Crystal	Space group	System	Theory	Remark	Result
monoclinic Sn2Ge3S2Te3	Cm	-	PBE0@PBE	-	calculated min. direct gap 1.404 eV
hexagonal SrGa2	P6/mmm	-4.5% uniaxial strain parallel to [1-100]	r2SCAN	without LO-TO splitting	highest-frequency Γ mode without LO–TO splitting 250 cm^-1
orthorhombic MnCoPtNi	Pmmm	-	LDA	-	magnetic moment 1.20 Bohr magnetons per atom
Li3NbS4	P-43m	-	PBE	-	cell volume per atom 27.8 A^3/atom